r2SCAN+rVV10 predicts that TlSe-type In0.5Ga0.5Se (remark: doubtful: it includes the strain energy of another functional's geometry) has a structural energy difference relative to the Cm form of 61.61 meV/atom.